DFT results

Task: estimate the DFT-r2SCAN result for Ag2Au3Al2 (C2/m).
Answer: permittivity at 633 nm (ε1) -6.5 and permittivity at 633 nm (ε2) 18

Q: What does DFT-r2SCAN give for Li2Sc2Au2InAl (P-4m2)?
A: The electrons per atom (filled shells, Sc 3d) is 2.0, the band centre from the valence band top (filled shells, Sc 3d) is -2.00 eV, the electrons per atom (filled shells, Au 5d) is 9.5, the band centre from the valence band top (filled shells, Au 5d) is -5.46 eV, the electrons per atom (filled shells, In 5s) is 1.2 and the band centre from the valence band top (filled shells, In 5s) is -6.21 eV.